First-principles data

formula & symmetry & method & density ρ [g/cm^3] & formation energy ΔE$_{cp}$ relative to the most competing phases [meV/atom] & crystal binding energy relative to isolated atoms [eV/atom] \\
\hline
rhombohedral Ir$_{2}$GaLaBa$_{3}$O$_{12}$ & R3m & r2SCAN & 8.03 & 59 & 5.35 \\
triclinic MoMgF$_{8}$ & P$\bar{1}$ & r²SCAN+rVV10 & 3.64 & 38 & 4.51 \\